DFT results

| formula | symmetry | case | experimental value | method | result |
|---|---|---|---|---|---|
| tetrairon mononitride (Fe4N) | P63/mmc | - | Fe4N (E2_1 cubic, Pm-3m): density = 7212 kg/m³, or 7.212 g/cm³ | r2SCAN meta-GGA | D_calc 7.10 g/cm^3; formation energy ΔE_cp relative to the most competing phases 100 meV/atom; atomisation energy per atom 4.67 eV/atom; D(E_F) 0.71 per eV per atom |
| marcasite-type nickel diselenide | - | - | - | r2SCAN meta-GGA | bulk elastic modulus 78 GPa |
| Zr2WO7 | C2 | - | - | r2SCAN+rVV10 | net spin moment 0.00 Bohr magnetons per atom |
| CuMg2NiO4 | Imma | - | - | HSE06 hybrid DFT | computed band gap E_g 3.15 eV |
| tantalum monoarsenide (TaAs) | P-6m2 | - | - | DFT (PBEsol) | net spin moment 0.00 Bohr magnetons per atom |
| SnGeS3 | P21/c | (210) surface | - | r2SCAN+rVV10 | surface energy γ 0.21 J/m² |
| Ni2ZrS4 | P3m1 | - | - | r2SCAN+rVV10 | formation energy per atom -1.02 eV/atom |
| aluminium orthophosphate (AlPO4) | P1 | - | AlPO4 (berlinite, P3121): bulk modulus = 36 GPa (single crystal, isothermal, K' assumed 4, diamond anvil cell XRD) | r2SCAN meta-GGA | bulk elastic modulus 41 GPa |
| KTiCd5 | P3m1 | - | - | r2SCAN meta-GGA | formation energy per atom -0.05 eV/atom |
| Cs2LiAlF6 | Fm-3m | - | - | HSE06 hybrid DFT | computed band gap E_g 9.30 eV |
| Cr4ZnGaC2 | P63/mmc | - | - | r2SCAN meta-GGA | bulk elastic modulus 135 GPa |
| CaBi2TeSe3 | R-3m | - | - | r2SCAN meta-GGA | net spin moment 0.00 Bohr magnetons per atom |